compound	space group	system	functional	remark	result
CdZnO2	Pna21	(010) surface, 13.7 Å film	r2SCAN	-	surface energy 1.03 J/m2
Co2AlGe2 (0001) surface	P-3m1, no. 164	9.4 Å thick layer	r2SCAN	-	E_vac − E_F 4.78 eV
Au4Zn3In	P4/mmm, no. 123	neutral Zn monovacancy (site 1 of 3), supercell size: 32 atoms, reference: pure elements	r2SCAN	-	E_form 0.32 eV
Pb5CdS3Se3	Pmm2, no. 25	neutral Pb monovacancy (site 4 of 5), supercell size: 24 atoms, reference: pure elements	PET-OMAD-S (machine-learned potential)	-	E_form 1.96 eV
ZrCoBC	P4/nmm	(100) surface, 6.7 Å film	PBEsol	-	E_vac − E_F 4.41 eV
monoclinic NaSbS2 (001) surface	-	11.3 Å thick layer	PET-OMAD-S+D3(BJ) (machine-learned potential)	-	surface energy 0.53 J/m2
Ca6Ag16N	Im-3m, no. 229	Cd substitutional on Ca, on 1 of 12 sublattice sites	HSE06	-	substitutional energy 1.17 eV
Ge2SnF8	C2/m, no. 12	H substitutional on F (site 3 of 3), on 1 of 24 sublattice sites	HSE06	-	calculated largest spacing between adjacent energy levels near the Fermi level 4.932 eV; calculated occupied-unoccupied gap 4.932 eV
Ga2TeSe	C2/m	sheet, 1 layer	HSE06+BSE	-	binding energy of the first direct exciton 0.529 eV; E_X (lowest bright state) 1.943 eV
TiMo2Al8	Cm, no. 8	W substitutional on Mo (next to 12 Al), on 1 of 10 sublattice sites	PBEsol	-	electronic density of states near the Fermi level (within about 0.4 eV) 0.449 states/eV per atom
SbSe2	C2/m, no. 12	isolated sheet, 1 ML	r²SCAN+D3(BJ)	-	calculated band gap E_g 1.36 eV
Cr4SnS8 (001) surface	F-43m, no. 216	5.0 Å thick layer	PBEsol	-	magnetic moment 0.88 μ_B/atom
TaSn2SSe5	Cm, no. 8	neutral Li at an interstitial site, supercell size: 27 atoms, reference: pure elements	r²SCAN+D3(BJ)	-	E_form -1.99 eV
SrAl2H2	-	(11-20)-oriented film, with a thickness of about 14 Å	PBEsol	-	E_vac − E_F 3.79 eV
Ni2GeO4	Fd-3m, no. 227	Si substitutional on Ni, on 1 of 8 sublattice sites	HSE06	-	calculated largest spacing between adjacent energy levels near the Fermi level 1.742 eV; calculated occupied-unoccupied gap 1.742 eV; net spin magnetic moment per cell 14 μB; maximum local spin moment 1.733 μB
WCo5Pt6 (010) surface	Cmmm, no. 65	11.3 Å thick layer	r²SCAN+rVV10	-	surface energy 2.59 J/m2
AgAu3Al4O8	Imm2, no. 44	-	AM05	doubtful: it includes the strain energy of another functional's geometry	formation enthalpy -1.89 eV per atom
half-Heusler ZrPdGe (110) surface	-	10.8 Å thick layer	HISS	-	IP 4.14 eV
CdMgZnO3	Cmc21, no. 36	-	PBEsol	-	average distance between Mg and its 4 nearest neighbours 1.979 Å
Sc2SbTe	R-3m, no. 166	neutral Te on the Sc site, supercell size: 28 atoms, reference: pure elements	HSE06	doubtful: it includes the strain energy of another functional's geometry	E_form 2.91 eV
ordered MoS0.6Se1.4	Cm, no. 8	-	MS0	doubtful: it includes the strain energy of another functional's geometry	formation enthalpy -0.69 eV per atom
InMnGaF6	P312	(11-20) surface, 8.1 Å film	HISS	doubtful: it includes the strain energy of another functional's geometry	surface energy 0.34 J/m2
Nb3S4	P63/m, no. 176	Ir substitutional on Nb, on 1 of 12 sublattice sites	GFN1-xTB (tight binding)	-	electronic density of states near the Fermi level (within about 0.4 eV) 0.956 states/eV per atom
Ir5ZnAl4 (101) surface	P4/mmm, no. 123	11.7 Å thick layer	r2SCAN	-	E_vac − E_F 3.99 eV
IrPt2Ni3Al6	P4mm, no. 99	neutral Pt monovacancy (next to 8 Al, 1 Ni and 5 Pt), supercell size: 48 atoms, reference: pure elements	r2SCAN	-	E_form 1.32 eV
VPt3	Pm-3m	(311) surface, 5.8 Å film	PBEsol	-	electronic density of states near the Fermi level (within about 0.2 eV) 1.137 states/eV per atom; spin polarization near the Fermi level 21.00 %; maximum local spin moment 1.013 μB
Y4Au3Zn	Pmm2, no. 25	neutral Au monovacancy (site 2 of 3), calculated in a cell of 32 atoms	r2SCAN	-	average outward movement of the atoms coordinating the defect site -0.003 Å; greatest distance moved by any host atom 0.078 Å
Sr3InO	Pmma, no. 51	neutral In monovacancy, supercell size: 30 atoms, reference: pure elements	PBEsol	-	E_form 1.25 eV
MgCO3	P321	neutral Mg vacancy (site 1 of 2), 45-atom cell	PBEsol	-	net spin magnetic moment per cell 2 μB; maximum local spin moment 0.113 μB
Fe8Pt (100) surface	I4/mmm, no. 139	12.8 Å thick layer	vdW-DF2	-	E_vac − E_F 4.50 eV
CrGe2F6	P-1, no. 2	isolated sheet, 1 ML	HSE06+SOC	-	maximum local spin moment 3.753 μB; maximum magnitude of the site-projected orbital moment 0.032 μB
LaRhPF (100) surface	P4/nmm, no. 129	9.7 Å thick layer	r2SCAN	-	electronic density of states near the Fermi level (within about 0.2 eV) 0.278 states/eV per atom